Ce on Al's site in wurtzite AlN [P63mc] (neutral, 1 unpaired electron) was studied in HSE06, where its on-site force constant of Ce (softest direction) equals 21.2 eV/Å², its on-site force constant of Ce (intermediate direction) equals 22.1 eV/Å² and its on-site force constant of Ce (stiffest direction) equals 22.1 eV/Å².